GGA-PBEsol run on Mo4 N6 W1 Zr1 (P3m1), uniaxial [1-100] strain of +2.4% finished: average transverse strain = -0.567 %
GGA-PBEsol run on Ag3 As1 Li3 P1 (P3m1), uniaxial [0001] strain of +0.5% finished: average transverse strain = -0.066 %
GGA-PBE run on Ag8Cu7Al (P3m1), -1.5% uniaxial strain along [11-20] finished: average transverse strain = 0.547 %
r2SCAN meta-GGA run on Mo1 Nb2 O6 (P42/mnm), uniaxial [001] strain of -0.75% finished: average transverse strain = 0.226 %
PBE+D3(BJ) run on gamma-indium(II) selenide, uniaxial [0001] strain of +3% finished: average transverse strain = -0.376 %
GGA-PBE run on ordered Ga0.6Al0.4Sb (R3m), uniaxial [11-20] strain of +1.5% finished: average transverse strain = -0.342 %
GGA-PBEsol run on aktashite (Cu6Hg3As4S12), uniaxial [0001] strain of +3% finished: average transverse strain = -0.808 %
DFT-LDA run on ordered Ga0.5In0.5As0.5Sb0.5 (R3m), uniaxial [0001] strain of +3% finished: average transverse strain = -0.594 %
GGA-PBEsol run on ordered In0.5Al0.5N (P3m1), uniaxial [0001] strain of -1.5% finished: average transverse strain = 0.403 %
GGA-PBE run on Li2SnF6 (lithium hexafluorostannate) (P-31m), uniaxial [11-20] strain of -0.5% finished: average transverse strain = 0.124 %
GGA-PBE run on ordered Na0.5Li0.5TaO3 (R32), uniaxial [1-100] strain of +1.5% finished: average transverse strain = -0.305 %
GGA-PBEsol run on Te8 W1 Zr1 (P422), uniaxial [110] strain of +1.6% finished: average transverse strain = -0.325 %